First-principles data

With DFT (r2SCAN), we obtain for an O vacancy in amorphous In-Ga-Zn oxide (In:Ga:Zn = 3:1:2) (mean over samples, Fermi level at the conduction band minimum, against ½O2) (remark: a learned potential made the glass; not checked against measurements) a lowest defect formation energy over all sites, charge state +2 of 1.44 eV and a lowest defect formation energy over all sites, charge state 0 of 2.58 eV.

Calculations on a 3-atom Ir cluster on Mo(110) (lowest form found, unreacted with the surface) with r2SCAN+rVV10 (remark: this method missed its lab check) yield an E_b = [n E_adatom/slab − E_cluster/slab − (n − 1) E_slab]/n of 0.13 eV, a dissociation energy for loss of one atom as an isolated adatom of 0.35 eV, an energy per atom relative to the bulk metal of 0.03 eV and a per-atom atomisation energy of the adsorbed cluster into gas-phase atoms, leaving the clean slab of 7.55 eV.

With HSE06 on r2SCAN geometries, we obtain for the O atom (of those within 4 Å) whose 1s level changes most at an O vacancy holding two H (charge 0) in amorphous phase of In-Ga-Zn-O with 1:1:4 cation stoichiometry (remark: such values missed their lab check; a learned potential made the glass; some sites include a lasting rearrangement of the glass) a site-averaged magnitude of C_Q for ¹⁷O (4 sites) of 2.49 MHz, a minimum magnitude of the ¹⁷O quadrupolar coupling constant C_Q over 4 sites of 2.05 MHz, a max abs(C_Q) of ¹⁷O over 4 sites of 3.33 MHz and a 1σ scatter of absolute ¹⁷O C_Q values over 4 sites of 0.57 MHz.

With r2SCAN+rVV10, we obtain for Ga0.75Sc0.25N, layered hexagonal, buckling suppressed by constraint, Gd dopant on 8.33% of cation sites (unstressed, disorder represented by a single Ga32Sc12Gd4N48 quasirandom cell) a unit-cell volume per cation site of 24.22 Å^3 and a ratio of lattice constants c/a of 1.331.

Calculations on a slab model of the tetragonal ZrO2 (101) surface (P42/nmc, free-standing, 5 cation layers) (3 adsorbed H2O per face per 45 Å² surface unit cell, indices based on a 3.6 × 3.6 × 5.2 Å unit cell) with LDA on r2SCAN+rVV10 geometries (remark: not checked against measurements) yield an energy with respect to the bulk monoclinic (P21/c) phase and isolated H2O at 0 K of 2.4 meV per cation and a relative energy of the parent bulk polymorph, referenced to bulk monoclinic P21/c of 54.7 meV per cation.

Calculations on the gas-phase reaction Si(allyl)Cl3 → SiCl3 + allyl with PBE0-D3(BJ) (remark: not checked against measurements) yield a bond-breaking enthalpy at 298 K of 304.0 kJ mol⁻¹ and a reaction entropy at 298 K and 1 bar of 169 J/(mol K).

Calculations on orthorhombic InAuCa in Pnma (structure optimized with r2SCAN, axes chosen so that c > a > b) with r2SCAN + spin-orbit coupling yield a Sharvin conductance per unit area through the (001) plane of 0.319 ×10¹⁵ S/m², a Sharvin conductance per unit area through the (100) plane of 0.238 ×10¹⁵ S/m², a Sharvin conductance per unit area through the (010) plane of 0.381 ×10¹⁵ S/m², a Sharvin conductance per unit area through the (110) plane of 0.352 ×10¹⁵ S/m², a Sharvin conductance per unit area through the (101) plane of 0.295 ×10¹⁵ S/m² and a Sharvin conductance per unit area through the (011) plane of 0.377 ×10¹⁵ S/m².

Calculations on the reaction SiH4(g) → SiH3* + H* (dissociative adsorption; SiH3 goes to the C atom and H to the Si atom) at the two atoms of one dimer (bare Si and bare C) on clean Si(001)-(2×1) (in-plane supercell area 2.36 nm²) with r2SCAN+rVV10 (remark: this method missed its lab check on barriers) yield an activation energy from the adsorbed state of 0.08 eV, a ΔE‡ measured from the infinitely separated reactants of -0.23 eV, a backward reaction barrier of 1.98 eV and an overall activation energy, largest rise from any state to a later one of 0.08 eV.

Calculations on butane adsorbed on α-cristobalite SiO2(101) with 4.9 single silanols per nm² (molecular adsorbate, areal density 0.61 nm⁻²) with r2SCAN+rVV10 yield an E_def(surface) of 0.01 eV, an E(adsorbate in adsorbed geometry) − E(relaxed free adsorbate) of 0.00 eV, an interaction term of the adsorption energy, with adsorbate and surface in their deformed geometries of -0.38 eV and a non-local van der Waals contribution to the adsorption energy of -0.25 eV.

Calculations on the electron-induced loss of a singly charged oxygen cation from gas-phase MoOFCl leaving neutral MoFCl and 2 free electrons with CCSD(T)//ωB97X-D3(BJ) (remark: not checked against measurements; some of this molecule's thresholds have a large triples correction) yield a reaction threshold energy from thermochemistry at 0 K of 20.35 eV.

With scalar-relativistic PBE0, we obtain for the Cl + V system (two neutral atoms in free space) (lowest state found, referenced to the free atoms) (remark: not checked against measurements) an interatomic potential at 1.1 Å of 45.82 eV, an interatomic potential at 1.2 Å of 29.32 eV, an interatomic potential at 1.3 Å of 18.11 eV, an interatomic potential at 1.4 Å of 10.53 eV, an interatomic potential at 1.5 Å of 5.384 eV and an interatomic potential at 1.6 Å of 1.762 eV.

Calculations on polar orthorhombic ZrO2 (space group 29) with a cation-site Sn fraction of 25% (stress-free, one Zr24Sn8O64 SQS, monodomain, 1 = long axis, 3 = polarization direction with fluorite as the nonpolar reference) with DFT (PBEsol) (remark: not checked against measurements; uncertain, as one strain is very soft) yield a piezoelectric charge coefficient (d33) of -8.2 pm/V, a piezoelectric charge coefficient (d31) of -28.2 pm/V, a piezoelectric charge coefficient (d32) of -0.9 pm/V, a piezoelectric charge coefficient (d15) of -15.0 pm/V and a piezoelectric charge coefficient (d24) of 3.8 pm/V.

Calculations on the reaction B-N + H2O → B-OH + H-N of one molecule with one B-N bond in H-containing amorphous SiBCN (8 at.% H, simulated as Si28B24N54C8H10) (selected typical bond: 1.49 Å, target B coordination: 2 N and 1 C, leaving N coordination: 1 B and 2 Si, angles to the bond at that N: 104°, 129°) with r2SCAN+rVV10 (remark: not checked against measurements; the glass is a bond-switching model; this glass's gap and easiest reactions may be those of defects) yield a relative energy ΔE of the reactant complex (free gas + empty glass = 0) of -0.73 eV.

Calculations on Fe at an interstitial site in beta-Si3N4 in P63/m (μ_tot(q = 0) = 2 μB, μ_tot(q = -1) = 3 μB, q = 0 in a metastable atomic configuration) with HISS (remark: a lower electronic state was found; such values missed their lab check) yield a PL FWHM (0 K, electron capture, initial charge 0) of 0.40 eV and a 0 K emission peak width (FWHM) for capture of a VBM hole by the -1 charge state of 0.47 eV.

Calculations on monoclinic AlAu in P21/m (0.2 at.% excess Al, monoclinic angle β = 92°) with PBEsol + dilute-defect thermodynamics (remark: the same calculation in r2SCAN missed its lab check on diffusion in compounds) yield an effective Arrhenius activation energy at 300 °C for vacancy-mechanism diffusion along [010] via V_Al, vacancy formation included of 2.13 eV and an effective activation energy for diffusion via Au interstitials along the b axis at 300 °C (formation + migration) of 2.60 eV.

With hybrid DFT (HSE06), we obtain for interstitial Zn in wurtzite CdS in P63mc (remark: a lower state may be missing; a charge may not be stable; this method missed its lab check) a double donor level (+2/+1) above E_v of 1.89 eV, a double donor level (+2/+1) below E_c of 0.34 eV, a donor level (+1/0) above E_v of 2.00 eV and a donor ionization energy (+1/0) of 0.22 eV.

Calculations on the open [11-2] step on the (111) surface of cubic Rh in Fm-3m (vicinal model: unreconstructed (465), single-height steps, terrace width = 13.3 Å) with DFT (PBEsol) (remark: such dipoles came out smaller than the few measured ones) yield a dipole moment per step-edge period μ_step (positive for a work function decrease) of 0.369 D.

Calculations on the gas-phase ion-pair formation e⁻ + HCl → Cl⁻ + H⁺ + e⁻ with CCSD(T)//ωB97X-D3(BJ) (remark: not checked against measurements) yield a reaction threshold energy from thermochemistry at 0 K of 14.44 eV.

With optB88-vdW//rev-vdW-DF2, we obtain for an adlayer of SiCl on Co(0001) (0.85 nm² cell) (remark: not checked against measurements) an adlayer energy of formation normalized per adsorbate, 1.2 adsorbates per nm², reference gases SiH4, HCl and H2 of -1.94 eV, an adlayer energy of formation normalized per adsorbate, 4.7 adsorbates per nm², reference gases SiH4, HCl and H2 of -2.04 eV, an adlayer energy of formation normalized per adsorbate, 5.9 adsorbates per nm², reference gases SiH4, HCl and H2 of -2.03 eV, an adlayer energy of formation normalized per adsorbate, 7.1 adsorbates per nm², reference gases SiH4, HCl and H2 of -2.05 eV, an adlayer energy of formation normalized per adsorbate, 9.4 adsorbates per nm², reference gases SiH4, HCl and H2 of -1.86 eV and an adlayer energy of formation normalized per adsorbate, 10.6 adsorbates per nm², reference gases SiH4, HCl and H2 of -1.71 eV.

Calculations on an O atom (bonded to 2 Si at 1.65 to 1.67 Å with an angle of 145°; 3.5 Å from the defect's centre; 1.2 Å into the amorphous SiO2 from the Si/SiO2 interface at the channel's lower face) at a Si dangling bond (backed by three Si) (charge +1; 0.8 Å into the Si from the Si/SiO2 interface at the channel's lower face) in a stack of HfO2/nitrided SiO2 on Si(001) with HSE06 ΔSCF (remark: atoms' shifts narrowly missed their lab check; one small model of the interface) yield an O 1s XPS chemical shift from the mean line inside the amorphous SiO2 on the top face of the channel in the defect-free stack of -0.04 eV.

Calculations on one impact of a neutral 8 eV He atom on bare W(100) (incident along the normal, on a line that passes 1.27 Å from W at the top and 1.01 Å from W 1.5 Å below the top, slab at 0 K, depths below the host's highest atom, negative above it) with r2SCAN molecular dynamics (remark: one trajectory, not a mean) yield an instantaneous depth of the bombarding particle 19.6 fs into the trajectory of -0.20 Å, an instantaneous depth of the bombarding particle 24.9 fs into the trajectory of -0.01 Å, an instantaneous depth of the bombarding particle 34.2 fs into the trajectory of -0.53 Å, an instantaneous depth of the bombarding particle 41.9 fs into the trajectory of -1.39 Å, an instantaneous depth of the bombarding particle 49 fs into the trajectory of -2.35 Å and an instantaneous depth of the bombarding particle 55.8 fs into the trajectory of -3.34 Å.

Calculations on the Kr + Sr system (two neutral atoms in free space) (lowest unrestricted SCF solution located) with scalar-relativistic CCSD(T) (remark: less sure, as one determinant describes the pair poorly; unlike r2SCAN's) yield a number of unpaired electrons (n_α − n_β) at r = 1.2 Å of 2.

Calculations on an O atom (bonded to 1 In, 1 Ga and 2 Zn; 2.82 Å from the defect) (the lower in coupling of 2 such) at an O vacancy holding one H (charge -1; as H on metal; the missing O was bonded to 1 In, 1 Ga and 2 Zn; nearest metals Ga at 1.2 Å, Ga at 1.7 Å, Ga at 2.8 Å, Zn at 3.0 Å and In at 3.3 Å) in amorphous InGaZnO4 generated with a cooling rate of 3 K/ps with LAK on r2SCAN geometries (remark: such values missed their lab check; a learned potential made the glass; it may ionize in a larger cell; metals trap two of the electrons, and in HSE06 such forms are almost never as stable as charge +1; the sign means little, as η is near 1) yield a C_Q (e²qQ/h) of ¹⁷O of -1.23 MHz.

With DFT (LDA), we obtain for Mg+Sn co-substituted rocksalt AlN (cation-site fractions: 4.17% Mg, 4.17% Sn) (unstressed, disorder represented by a single Al44Mg2Sn2N48 quasirandom cell) (remark: not checked against measurements) a cell parameter a of 4.051 Å.

Calculations on the dissociation of adsorbed Al(C2H5)3 into adsorbed Al(C2H5)2 and C2H5 on mixed Al/Ni-terminated NiAl(110) precovered with 12.8 aluminum atoms per nm² (slab cell with a surface area of 0.94 nm²) with r2SCAN+rVV10//rev-vdW-DF2 (remark: the same calculation in rev-vdW-DF2 missed its lab check on clean surfaces' barriers; an adsorbed state may be short-lived; no saddle, as the path falls straight to the products) yield a ΔE_max of the proposed path vs. adsorbed reactant of 0.02 eV.

Calculations on hydroxylated α-Al2O3(0001) (15.3 bridging OH per nm²) with adsorbed GeH4 (molecular adsorbate, areal density 0.73 nm⁻²) with rev-vdW-DF2//r2SCAN+rVV10 (remark: not checked against measurements) yield an energy of adsorption, negative when adsorption is favorable of -0.25 eV.

Calculations on hexagonal Au2Ba in P6/mmm (DFT-r2SCAN optimised crystal structure) with r2SCAN + Boltzmann transport with a constant relaxation time (remark: this method missed its lab check on Hall coefficients for a constant mean free path) yield an ordinary Hall coefficient for B ∥ a and ω_cτ ≪ 1 at 295 K (R_H < 0 for electrons) of -5.06 ×10⁻¹⁰ m³/C, an ordinary Hall coefficient R_0 in the low-field limit (T = 295 K, H ∥ c, negative for electrons) of -1.60 ×10⁻¹⁰ m³/C and an ordinary Hall coefficient R_0 in the weak-field limit at 295 K, averaged over directions (negative for electron-like carriers) of -3.91 ×10⁻¹⁰ m³/C.

Calculations on [Ir(H2O)6]³⁺ + NO3⁻ ⇌ [Ir(NO3)(H2O)5]²⁺ + H2O in water (ligand, in any protonation state: nitrate) with ωB97M-V/C-PCM//B3LYP-D4 with no outer waters (remark: the same calculation in ωB97M-V/SMD missed its lab check) yield a log10 K_assoc at T = 25 °C of 10.5.

With PBE0-D3(BJ), we obtain for the gas-phase reaction Ga(NH2)2(NMe2) → Ga(NH2)2 + NMe2 (remark: not checked against measurements) a bond-breaking enthalpy at 298 K of 300.1 kJ mol⁻¹ and a reaction entropy at 298 K and 1 bar of 180 J/(mol K).

With HSE06 on r2SCAN geometries, we obtain for an O atom (neighbours In at 2.05 Å (which has 5 O), In at 2.09 Å (6 O), Zn at 2.10 Å (4 O), In at 2.56 Å (5 O); 2.44 Å from the defect) at interstitial H (charge -1; as H on metal; nearest metals Zn at 1.7 Å, In at 2.0 Å, In at 2.6 Å, Zn at 3.0 Å and Ga at 3.1 Å) in amorphous phase of In-Ga-Zn-O with 1:2:1 cation stoichiometry (remark: such values missed their lab check; a learned potential made the glass; usually not the lowest form at this charge) a C_Q (e²qQ/h) of ¹⁷O of -2.93 MHz and a quadrupolar asymmetry of 0.50.

With rev-vdW-DF2//r2SCAN+rVV10, we obtain for the etch step (*Ge)(*Si)(*SiF)SiF + HF(g) → (*Ge)(*SiF)SiF2 + *SiH (HF breaking the Si-Si back bond; Ge in place of one of the site's Si neighbours) on fluorine-passivated Si(100)-2×1 surface with one fluorine atom on each dimer atom (A_cell = 1.18 nm²) (remark: r2SCAN+rVV10 missed its lab check on barriers) an activation energy from the adsorbed state of 1.48 eV, a transition-state energy minus the sum of the isolated reactant energies of 1.12 eV and a ΔE‡_rev of 1.83 eV.

With DFT (PBEsol), we obtain for vacancy-compensated Zr-doped GaN in the layered hexagonal phase, kept flat, with 12.5% Zr and 4.17% vacancies per cation site (unstressed, disorder represented by a single Ga40Zr6N48 quasirandom cell) (remark: not checked against measurements) a ΔE vs. wurtzite (B4) of 289.9 meV per formula unit.